First-principles data

- Mg₆InAl (P4/mmm): M06-SX (remark: doubtful: the k-mesh, or the interpolation on it, may be too coarse) density of states within about 0.2 eV of the Fermi level 0.333 states/eV per atom
- Ba₂CuNiGe₆ (Amm2), under an applied pressure of 8 GPa: LDA density of states within about 0.2 eV of the Fermi level 0.308 states/eV per atom
- IrPd (P-6m2): SCAN+rVV10 density of states within about 0.2 eV of the Fermi level 1.532 states/eV per atom, mean Fermi velocity 3.218 10⁵ m/s
- GdAuZn₂Ga (I4̄m2): r2SCAN density of states within about 0.2 eV of the Fermi level 0.463 states/eV per atom, spin polarisation near the Fermi level -0.71 %, largest spin moment on one atom 7.207 μB